Simulation summary

the hafnium zirconium nitride Hf4ZrN5 (R3m, rhombohedral) was studied in r2SCAN, harmonic, where its lowest optical phonon at Γ (negative if imaginary) by r2SCAN equals 74 cm⁻¹, its highest phonon at Γ without the LO shift by r2SCAN equals 579 cm⁻¹, its lowest phonon among the waves that double the cell (negative if imaginary) by r2SCAN equals 43 cm⁻¹, its most imaginary phonon (negative, or 0 if there is none) by r2SCAN equals 0 cm⁻¹, its top of the phonon spectrum by r2SCAN equals 579 cm⁻¹ and its mean phonon frequency by r2SCAN equals 330 cm⁻¹. Within r2SCAN+rVV10, harmonic, the lanthanum rhodium sulfide LaRhS3 (Pnma, orthorhombic) (element: Rh) is found to have a lowest optical phonon at Γ (negative if imaginary) by r2SCAN of 58 cm⁻¹, a highest phonon at Γ without the LO shift by r2SCAN of 346 cm⁻¹, a lowest phonon among the waves that double the cell (negative if imaginary) by r2SCAN of 35 cm⁻¹, a most imaginary phonon (negative, or 0 if there is none) by r2SCAN of 0 cm⁻¹, a top of the phonon spectrum by r2SCAN of 350 cm⁻¹ and a mean phonon frequency by r2SCAN of 217 cm⁻¹. Pt4Cu3Ge (I4/mmm) was studied in r2SCAN, harmonic, where its lowest optical phonon at Γ (negative if imaginary) by r2SCAN equals 74 cm⁻¹, its highest phonon at Γ without the LO shift by r2SCAN equals 220 cm⁻¹, its lowest phonon among the waves that double the cell (negative if imaginary) by r2SCAN equals -7 cm⁻¹ and its top of the phonon spectrum by r2SCAN equals 231 cm⁻¹. alpha-BeO was studied in r2SCAN, harmonic, where its lowest optical phonon at Γ (negative if imaginary) by r2SCAN equals 340 cm⁻¹, its highest phonon at Γ without the LO shift by r2SCAN equals 897 cm⁻¹, its lowest phonon among the waves that double the cell (negative if imaginary) by r2SCAN equals 240 cm⁻¹, its most imaginary phonon (negative, or 0 if there is none) by r2SCAN equals 0 cm⁻¹, its top of the phonon spectrum by r2SCAN equals 1112 cm⁻¹ and its mean phonon frequency by r2SCAN equals 630 cm⁻¹. In experiments on it, the highest zone-centre phonon is 1097 cm⁻¹ (bromellite, Raman). Within r2SCAN+rVV10, harmonic, LuOF (P21/c) (element: F) is found to have a lowest optical phonon at Γ (negative if imaginary) by r2SCAN of 66 cm⁻¹, a highest phonon at Γ without the LO shift by r2SCAN of 644 cm⁻¹, a lowest phonon among the waves that double the cell (negative if imaginary) by r2SCAN of 48 cm⁻¹, a most imaginary phonon (negative, or 0 if there is none) by r2SCAN of 0 cm⁻¹, a top of the phonon spectrum by r2SCAN of 659 cm⁻¹ and a mean phonon frequency by r2SCAN of 296 cm⁻¹. Ag2CdSiTe4 (I-42m) was studied in r2SCAN+rVV10, harmonic, where its lowest optical phonon at Γ (negative if imaginary) by r2SCAN equals 25 cm⁻¹, its highest phonon at Γ without the LO shift by r2SCAN equals 352 cm⁻¹, its lowest phonon among the waves that double the cell (negative if imaginary) by r2SCAN equals 17 cm⁻¹, its most imaginary phonon (negative, or 0 if there is none) by r2SCAN equals 0 cm⁻¹, its top of the phonon spectrum by r2SCAN equals 359 cm⁻¹ and its mean phonon frequency by r2SCAN equals 125 cm⁻¹. Zn2Ge3O8 (C2/m, monoclinic) was studied in r2SCAN, harmonic, where its lowest optical phonon at Γ (negative if imaginary) by r2SCAN equals 130 cm⁻¹, its highest phonon at Γ without the LO shift by r2SCAN equals 743 cm⁻¹, its lowest phonon among the waves that double the cell (negative if imaginary) by r2SCAN equals 46 cm⁻¹, its most imaginary phonon (negative, or 0 if there is none) by r2SCAN equals 0 cm⁻¹, its top of the phonon spectrum by r2SCAN equals 765 cm⁻¹ and its mean phonon frequency by r2SCAN equals 407 cm⁻¹. Within r2SCAN, harmonic, PrHfF7 (P21) is found to have a lowest optical phonon at Γ (negative if imaginary) by r2SCAN of 34 cm⁻¹, a highest phonon at Γ without the LO shift by r2SCAN of 639 cm⁻¹, a lowest phonon among the waves that double the cell (negative if imaginary) by r2SCAN of 28 cm⁻¹, a most imaginary phonon (negative, or 0 if there is none) by r2SCAN of 0 cm⁻¹, a top of the phonon spectrum by r2SCAN of 639 cm⁻¹ and a mean phonon frequency by r2SCAN of 250 cm⁻¹. Within r2SCAN, harmonic, the barium strontium tungsten oxide Ba2SrWO6 (C2/m, monoclinic) is found to have a lowest optical phonon at Γ (negative if imaginary) by r2SCAN of 60 cm⁻¹, a highest phonon at Γ without the LO shift by r2SCAN of 812 cm⁻¹, a lowest phonon among the waves that double the cell (negative if imaginary) by r2SCAN of -21 cm⁻¹, a most imaginary phonon (negative, or 0 if there is none) by r2SCAN of -21 cm⁻¹ and a top of the phonon spectrum by r2SCAN of 814 cm⁻¹. Within r2SCAN+rVV10, harmonic, Nb3Ge2 (P4/mbm) is found to have a lowest optical phonon at Γ (negative if imaginary) by r2SCAN of 83 cm⁻¹, a highest phonon at Γ without the LO shift by r2SCAN of 294 cm⁻¹, a lowest phonon among the waves that double the cell (negative if imaginary) by r2SCAN of 69 cm⁻¹, a most imaginary phonon (negative, or 0 if there is none) by r2SCAN of 0 cm⁻¹, a top of the phonon spectrum by r2SCAN of 301 cm⁻¹ and a mean phonon frequency by r2SCAN of 189 cm⁻¹. Ba3Sc(CO3)F7 (Cmcm, orthorhombic) was studied in r2SCAN+rVV10, harmonic, where its lowest optical phonon at Γ (negative if imaginary) by r2SCAN equals 4 cm⁻¹, its highest phonon at Γ without the LO shift by r2SCAN equals 1572 cm⁻¹, its lowest phonon among the waves that double the cell (negative if imaginary) by r2SCAN equals -16 cm⁻¹ and its top of the phonon spectrum by r2SCAN equals 1605 cm⁻¹. Within r2SCAN, harmonic, ThB2O5 (C2/c, monoclinic) is found to have a lowest optical phonon at Γ (negative if imaginary) by r2SCAN of 44 cm⁻¹, a highest phonon at Γ without the LO shift by r2SCAN of 1452 cm⁻¹, a lowest phonon among the waves that double the cell (negative if imaginary) by r2SCAN of 24 cm⁻¹, a most imaginary phonon (negative, or 0 if there is none) by r2SCAN of 0 cm⁻¹, a top of the phonon spectrum by r2SCAN of 1534 cm⁻¹ and a mean phonon frequency by r2SCAN of 540 cm⁻¹. BaCuScS3 (Cmcm) (element: Ba) was studied in r2SCAN, harmonic, where its lowest optical phonon at Γ (negative if imaginary) by r2SCAN equals 65 cm⁻¹, its highest phonon at Γ without the LO shift by r2SCAN equals 316 cm⁻¹, its lowest phonon among the waves that double the cell (negative if imaginary) by r2SCAN equals 41 cm⁻¹, its most imaginary phonon (negative, or 0 if there is none) by r2SCAN equals 0 cm⁻¹, its top of the phonon spectrum by r2SCAN equals 348 cm⁻¹ and its mean phonon frequency by r2SCAN equals 186 cm⁻¹. Within r2SCAN, harmonic, Zn2OS (I-42d, tetragonal) is found to have a lowest optical phonon at Γ (negative if imaginary) by r2SCAN of 102 cm⁻¹, a highest phonon at Γ without the LO shift by r2SCAN of 476 cm⁻¹, a lowest phonon among the waves that double the cell (negative if imaginary) by r2SCAN of 74 cm⁻¹, a most imaginary phonon (negative, or 0 if there is none) by r2SCAN of 0 cm⁻¹, a top of the phonon spectrum by r2SCAN of 508 cm⁻¹ and a mean phonon frequency by r2SCAN of 261 cm⁻¹. the barium indium arsenide BaInAs (Pnma, orthorhombic) was studied in r2SCAN+rVV10, harmonic, where its lowest optical phonon at Γ (negative if imaginary) by r2SCAN equals 43 cm⁻¹, its highest phonon at Γ without the LO shift by r2SCAN equals 202 cm⁻¹, its lowest phonon among the waves that double the cell (negative if imaginary) by r2SCAN equals 31 cm⁻¹, its most imaginary phonon (negative, or 0 if there is none) by r2SCAN equals 0 cm⁻¹, its top of the phonon spectrum by r2SCAN equals 203 cm⁻¹ and its mean phonon frequency by r2SCAN equals 106 cm⁻¹. Within r2SCAN, harmonic, the barium indium tantalum oxide Ba4InTaO8 (Cmmm, orthorhombic) is found to have a lowest optical phonon at Γ (negative if imaginary) by r2SCAN of 63 cm⁻¹, a highest phonon at Γ without the LO shift by r2SCAN of 790 cm⁻¹, a lowest phonon among the waves that double the cell (negative if imaginary) by r2SCAN of 48 cm⁻¹, a most imaginary phonon (negative, or 0 if there is none) by r2SCAN of 0 cm⁻¹, a top of the phonon spectrum by r2SCAN of 790 cm⁻¹ and a mean phonon frequency by r2SCAN of 258 cm⁻¹. Within r2SCAN, harmonic, the potassium iodide KI3 (Pnma, orthorhombic) (element: K) is found to have a lowest optical phonon at Γ (negative if imaginary) by r2SCAN of 28 cm⁻¹, a highest phonon at Γ without the LO shift by r2SCAN of 157 cm⁻¹, a lowest phonon among the waves that double the cell (negative if imaginary) by r2SCAN of 13 cm⁻¹, a most imaginary phonon (negative, or 0 if there is none) by r2SCAN of 0 cm⁻¹, a top of the phonon spectrum by r2SCAN of 166 cm⁻¹ and a mean phonon frequency by r2SCAN of 66 cm⁻¹. BaAgO2 (P4/mmm) was studied in r2SCAN, harmonic, where its lowest optical phonon at Γ (negative if imaginary) by r2SCAN equals 97 cm⁻¹, its highest phonon at Γ without the LO shift by r2SCAN equals 484 cm⁻¹, its lowest phonon among the waves that double the cell (negative if imaginary) by r2SCAN equals 59 cm⁻¹, its most imaginary phonon (negative, or 0 if there is none) by r2SCAN equals 0 cm⁻¹, its top of the phonon spectrum by r2SCAN equals 484 cm⁻¹ and its mean phonon frequency by r2SCAN equals 204 cm⁻¹. Within r2SCAN+rVV10, harmonic, Sc4SbTe3 (P6_3/mmc, hexagonal) (element: Te) is found to have a lowest optical phonon at Γ (negative if imaginary) by r2SCAN of 41 cm⁻¹, a highest phonon at Γ without the LO shift by r2SCAN of 229 cm⁻¹, a lowest phonon among the waves that double the cell (negative if imaginary) by r2SCAN of 21 cm⁻¹, a most imaginary phonon (negative, or 0 if there is none) by r2SCAN of 0 cm⁻¹, a top of the phonon spectrum by r2SCAN of 229 cm⁻¹ and a mean phonon frequency by r2SCAN of 150 cm⁻¹. Within r2SCAN, harmonic, chalcopyrite LiInSe2 is found to have a lowest optical phonon at Γ (negative if imaginary) by r2SCAN of 65 cm⁻¹, a highest phonon at Γ without the LO shift by r2SCAN of 344 cm⁻¹, a lowest phonon among the waves that double the cell (negative if imaginary) by r2SCAN of 37 cm⁻¹, a most imaginary phonon (negative, or 0 if there is none) by r2SCAN of 0 cm⁻¹, a top of the phonon spectrum by r2SCAN of 356 cm⁻¹ and a mean phonon frequency by r2SCAN of 178 cm⁻¹. Within r2SCAN, harmonic, Sc6CN2 (C2/m) is found to have a lowest optical phonon at Γ (negative if imaginary) by r2SCAN of 176 cm⁻¹, a highest phonon at Γ without the LO shift by r2SCAN of 543 cm⁻¹, a lowest phonon among the waves that double the cell (negative if imaginary) by r2SCAN of 67 cm⁻¹, a most imaginary phonon (negative, or 0 if there is none) by r2SCAN of 0 cm⁻¹, a top of the phonon spectrum by r2SCAN of 599 cm⁻¹ and a mean phonon frequency by r2SCAN of 308 cm⁻¹. the zirconium iridium nitride Zr4Ir2N (Fd-3m, cubic) was studied in r2SCAN, harmonic, where its lowest optical phonon at Γ (negative if imaginary) by r2SCAN equals -52 cm⁻¹, its highest phonon at Γ without the LO shift by r2SCAN equals 475 cm⁻¹, its lowest phonon among the waves that double the cell (negative if imaginary) by r2SCAN equals -58 cm⁻¹, its most imaginary phonon (negative, or 0 if there is none) by r2SCAN equals -58 cm⁻¹ and its top of the phonon spectrum by r2SCAN equals 477 cm⁻¹. the gallium aluminum nitride Ga2AlN3 (Cmc2_1, orthorhombic) was studied in r2SCAN, harmonic, where its lowest optical phonon at Γ (negative if imaginary) by r2SCAN equals 159 cm⁻¹, its highest phonon at Γ without the LO shift by r2SCAN equals 718 cm⁻¹, its lowest phonon among the waves that double the cell (negative if imaginary) by r2SCAN equals 121 cm⁻¹, its most imaginary phonon (negative, or 0 if there is none) by r2SCAN equals 0 cm⁻¹, its top of the phonon spectrum by r2SCAN equals 821 cm⁻¹ and its mean phonon frequency by r2SCAN equals 458 cm⁻¹. Within r2SCAN, harmonic, Cu3SeBr2 (Imm2, orthorhombic) is found to have a lowest optical phonon at Γ (negative if imaginary) by r2SCAN of 50 cm⁻¹, a highest phonon at Γ without the LO shift by r2SCAN of 244 cm⁻¹, a lowest phonon among the waves that double the cell (negative if imaginary) by r2SCAN of 31 cm⁻¹, a most imaginary phonon (negative, or 0 if there is none) by r2SCAN of 0 cm⁻¹, a top of the phonon spectrum by r2SCAN of 246 cm⁻¹ and a mean phonon frequency by r2SCAN of 124 cm⁻¹. CaPdIn2 (Cmcm) (element: In) was studied in r2SCAN, harmonic, where its lowest optical phonon at Γ (negative if imaginary) by r2SCAN equals 73 cm⁻¹, its highest phonon at Γ without the LO shift by r2SCAN equals 191 cm⁻¹, its lowest phonon among the waves that double the cell (negative if imaginary) by r2SCAN equals 43 cm⁻¹, its most imaginary phonon (negative, or 0 if there is none) by r2SCAN equals 0 cm⁻¹, its top of the phonon spectrum by r2SCAN equals 196 cm⁻¹ and its mean phonon frequency by r2SCAN equals 118 cm⁻¹. intermetallic La2Au3In5 (Cmc2_1, orthorhombic) was studied in r2SCAN, harmonic, where its lowest optical phonon at Γ (negative if imaginary) by r2SCAN equals 32 cm⁻¹, its highest phonon at Γ without the LO shift by r2SCAN equals 156 cm⁻¹, its lowest phonon among the waves that double the cell (negative if imaginary) by r2SCAN equals 18 cm⁻¹, its most imaginary phonon (negative, or 0 if there is none) by r2SCAN equals 0 cm⁻¹, its top of the phonon spectrum by r2SCAN equals 166 cm⁻¹ and its mean phonon frequency by r2SCAN equals 94 cm⁻¹. Within r2SCAN, harmonic, the titanium vanadium boride TiVB4 (P6/mmm, hexagonal) is found to have a lowest optical phonon at Γ (negative if imaginary) by r2SCAN of 280 cm⁻¹, a highest phonon at Γ without the LO shift by r2SCAN of 918 cm⁻¹, a lowest phonon among the waves that double the cell (negative if imaginary) by r2SCAN of 179 cm⁻¹, a most imaginary phonon (negative, or 0 if there is none) by r2SCAN of 0 cm⁻¹, a top of the phonon spectrum by r2SCAN of 938 cm⁻¹ and a mean phonon frequency by r2SCAN of 548 cm⁻¹. Nb4SiC2 (Cmcm, orthorhombic) was studied in r2SCAN, harmonic, where its lowest optical phonon at Γ (negative if imaginary) by r2SCAN equals 78 cm⁻¹, its highest phonon at Γ without the LO shift by r2SCAN equals 648 cm⁻¹, its lowest phonon among the waves that double the cell (negative if imaginary) by r2SCAN equals 53 cm⁻¹, its most imaginary phonon (negative, or 0 if there is none) by r2SCAN equals 0 cm⁻¹, its top of the phonon spectrum by r2SCAN equals 648 cm⁻¹ and its mean phonon frequency by r2SCAN equals 328 cm⁻¹. Within r2SCAN, harmonic, B2 RuAl (element: Ru) is found to have a lowest optical phonon at Γ (negative if imaginary) by r2SCAN of 323 cm⁻¹, a highest phonon at Γ without the LO shift by r2SCAN of 323 cm⁻¹, a lowest phonon among the waves that double the cell (negative if imaginary) by r2SCAN of 110 cm⁻¹, a most imaginary phonon (negative, or 0 if there is none) by r2SCAN of 0 cm⁻¹, a top of the phonon spectrum by r2SCAN of 359 cm⁻¹ and a mean phonon frequency by r2SCAN of 239 cm⁻¹. Within r2SCAN, harmonic, AgCuZnSnTe4 (I-4, tetragonal) (element: Cu) is found to have a lowest optical phonon at Γ (negative if imaginary) by r2SCAN of 42 cm⁻¹, a highest phonon at Γ without the LO shift by r2SCAN of 177 cm⁻¹, a lowest phonon among the waves that double the cell (negative if imaginary) by r2SCAN of 32 cm⁻¹, a most imaginary phonon (negative, or 0 if there is none) by r2SCAN of 0 cm⁻¹, a top of the phonon spectrum by r2SCAN of 184 cm⁻¹ and a mean phonon frequency by r2SCAN of 112 cm⁻¹. Zn3V2O8 (Cmce) was studied in r2SCAN, harmonic, where its lowest optical phonon at Γ (negative if imaginary) by r2SCAN equals 100 cm⁻¹, its highest phonon at Γ without the LO shift by r2SCAN equals 899 cm⁻¹, its lowest phonon among the waves that double the cell (negative if imaginary) by r2SCAN equals 65 cm⁻¹, its most imaginary phonon (negative, or 0 if there is none) by r2SCAN equals 0 cm⁻¹, its top of the phonon spectrum by r2SCAN equals 930 cm⁻¹ and its mean phonon frequency by r2SCAN equals 371 cm⁻¹. Within r2SCAN+rVV10, harmonic, the calcium zinc selenide Ca2ZnSe3 (Cc, monoclinic) is found to have a lowest optical phonon at Γ (negative if imaginary) by r2SCAN of 53 cm⁻¹, a highest phonon at Γ without the LO shift by r2SCAN of 250 cm⁻¹, a lowest phonon among the waves that double the cell (negative if imaginary) by r2SCAN of 40 cm⁻¹, a most imaginary phonon (negative, or 0 if there is none) by r2SCAN of 0 cm⁻¹, a top of the phonon spectrum by r2SCAN of 283 cm⁻¹ and a mean phonon frequency by r2SCAN of 147 cm⁻¹.